Computed values

| compound | space group | theory | result |
|---|---|---|---|
| RbGe3TaO9 | P-6c2 | r²SCAN | average Bader volume per Rb atom 27.7 Å^3; average Bader volume per Ge atom 7.9 Å^3; average Bader volume per Ta atom 8.9 Å^3; average Bader volume per O atom 16.9 Å^3 |
| Ni3IrSb8 | P2/m | r²SCAN | average Bader volume per Ni atom 14.2 Å^3; average Bader volume per Ir atom 22.0 Å^3; average Bader volume per Sb atom 24.3 Å^3 |
| beta-tellurium dioxide | Pbca | r2SCAN+rVV10 | average Bader volume per Te atom 16.7 Å^3; average Bader volume per O atom 14.5 Å^3 |
| SbP2O6F2 | P-3 | r2SCAN+rVV10 | average Bader volume per Sb atom 11.6 Å^3; average Bader volume per P atom 2.8 Å^3; average Bader volume per O atom 16.0 Å^3; average Bader volume per F atom 15.6 Å^3 |
| Sc4Bi3Se | Cmmm | r2SCAN+rVV10 | average Bader volume per Sc atom 12.5 Å^3; average Bader volume per Bi atom 39.4 Å^3; average Bader volume per Se atom 32.7 Å^3 |
| Sc3Ru2Si3 | Cmcm | r²SCAN | average Bader volume per Sc atom 11.3 Å^3; average Bader volume per Ru atom 21.9 Å^3; average Bader volume per Si atom 18.9 Å^3 |
| Sr3Ga2Sn3 | Cmcm | r²SCAN | average Bader volume per Sr atom 21.7 Å^3; average Bader volume per Ga atom 26.0 Å^3; average Bader volume per Sn atom 39.0 Å^3 |
| CsRaVSe4 | P21/m | r2SCAN+rVV10 | average Bader volume per Cs atom 38.4 Å^3; average Bader volume per Ra atom 31.1 Å^3; average Bader volume per V atom 10.7 Å^3; average Bader volume per Se atom 38.6 Å^3 |
| SnBF4 | P2_1/c | r²SCAN | average Bader volume per Sn atom 25.1 Å^3; average Bader volume per B atom 1.0 Å^3; average Bader volume per F atom 13.4 Å^3 |
| C5H4O4N2 | P2_1 | r2SCAN+rVV10 | average Bader volume per C atom 9.3 Å^3; average Bader volume per H atom 4.8 Å^3; average Bader volume per O atom 15.3 Å^3; average Bader volume per N atom 10.0 Å^3 |
| La8NiIr3Au4 | R-3m | r²SCAN | average Bader volume per La atom 22.9 Å^3; average Bader volume per Ni atom 26.7 Å^3; average Bader volume per Ir atom 32.0 Å^3; average Bader volume per Au atom 34.6 Å^3 |
| LaAgC | C2/m | r²SCAN | average Bader volume per La atom 22.8 Å^3; average Bader volume per Ag atom 24.1 Å^3; average Bader volume per C atom 15.6 Å^3 |
| Pd8ZnAl2 | C2/m | r²SCAN | average Bader volume per Pd atom 17.1 Å^3; average Bader volume per Zn atom 11.7 Å^3; average Bader volume per Al atom 5.9 Å^3 |
| ZrAgSn | Pnma | r²SCAN | average Bader volume per Zr atom 17.1 Å^3; average Bader volume per Ag atom 20.5 Å^3; average Bader volume per Sn atom 24.7 Å^3 |
| KAuC2 | P4/mmm | r²SCAN | average Bader volume per K atom 22.2 Å^3; average Bader volume per Au atom 38.2 Å^3; average Bader volume per C atom 16.0 Å^3 |
| Cs2CeAg2S4 | C2/m | r2SCAN+rVV10 | average Bader volume per Cs atom 35.6 Å^3; average Bader volume per Ag atom 19.2 Å^3; average Bader volume per Ce atom 18.6 Å^3; average Bader volume per S atom 28.6 Å^3 |